| crystal | space group | system | theory | remark | result |
|---|---|---|---|---|---|
| cubic Sc2O3 | Ia-3 | oxygen vacancy adjacent to a substitutional aluminum impurity at the scandium site, q = +1, point group C1 | r²SCAN | - | bond length Al-O (the shortest at the defect) 1.839 Å; net spin moment 1 μB |
| hydroxylated m-ZrO2(-111) slab with 4.5 bridge-bonded OH per nm² of surface | - | Al atom (bonded to O and 2 C, and to O of the surface) of intact adsorbed AlMe2(OiPr), adsorbate coverage of 0.75 per nm² | r²SCAN+rVV10 | a bond of the surface opens | bond length Al-O 1.83 Å; shortest bond length Al-C 1.98 Å; longest bond length Al-C 1.99 Å; bond length Al-O (to the surface) 1.84 Å; height above the adsorbate-free surface's top heavy atom 1.4 Å |